With DFT (r2SCAN), we obtain for the (100) surface of ScZr4Os5 (C2/m) a vacuum work function of 3.3 eV.
Calculations on a Ba2CuO4(001) slab (I4/mmm) with DFT (r2SCAN) yield a vacuum work function of 3.2 eV.
With DFT (r2SCAN), we obtain for a PtAu4(105) slab (I4/mmm) a vacuum work function of 5.3 eV.
Calculations on the (201) surface of YZrRu (Pnma) with DFT-PBEsol yield a vacuum work function of 3.1 eV.
Calculations on the (100) surface of K2IrVO6 (Fm-3m) with DFT (r2SCAN) yield a vacuum work function of 3.5 eV.
Calculations on an ErHg3(10-10) slab (P6_3/mmc) with DFT (r2SCAN) yield a vacuum work function of 4.1 eV.
With DFT (r2SCAN), we obtain for a Ba2Pd(01-13) slab (P-3m1) a vacuum work function of 2.2 eV.
Calculations on a TaWSi4(110) slab (P4/nmm) with DFT (r2SCAN) yield a vacuum work function of 4.2 eV.
Calculations on a Ca2Sc4O7(01-1) slab (P-1) with DFT (r2SCAN) yield a vacuum work function of 2.7 eV.
With DFT (r2SCAN), we obtain for a MnRuSn(001) slab (Cmcm) a vacuum work function of 4.0 eV.
Calculations on a Cs2Au(107) slab (I4/mmm) with r2SCAN+rVV10 yield a vacuum work function of 1.9 eV.
Calculations on the (211) surface of CaNiH3 (Pm-3m) (no spin) with DFT (r2SCAN) yield a vacuum work function of 3.0 eV.
With r2SCAN+rVV10, we obtain for a ThPa2Te2(105) slab (I4/mmm) a vacuum work function of 3.1 eV.
Calculations on a Pd5SnSi(112) slab (P4/mmm) with DFT (r2SCAN) yield a vacuum work function of 4.8 eV.
With DFT-PBEsol, we obtain for an Os4AlSi3(001) slab (P4/mmm) a vacuum work function of 4.6 eV.
With DFT-PBEsol, we obtain for the (110) surface of Ta2Nb2Re3 (I4/mmm) a vacuum work function of 4.7 eV.
Calculations on a LaCu2Ga8(100) slab (I4/mmm) with DFT (r2SCAN) yield a vacuum work function of 4.2 eV.
With r2SCAN+rVV10, we obtain for a NaThS2(10-14) slab (R-3m) a vacuum work function of 2.5 eV.
With DFT (LDA), we obtain for an YGe3(150) slab (Cmcm) a vacuum work function of 4.0 eV.
Calculations on a Li2Ag(30-31) slab (P6/mmm) with DFT-PBEsol yield a vacuum work function of 2.9 eV.
With DFT (r2SCAN), we obtain for a fluorite-type PtSn2(211) slab a vacuum work function of 4.5 eV.
With DFT (r2SCAN), we obtain for a V4SiC3(10-10) slab (P6_3/mmc) a vacuum work function of 4.2 eV.
With DFT (r2SCAN), we obtain for a Co5Ge2B(101) slab (I4/mcm) a vacuum work function of 4.7 eV.
With DFT (r2SCAN), we obtain for a Ta2NiAl3(11-20) slab (R-3m) (treated as non-magnetic) a vacuum work function of 4.3 eV.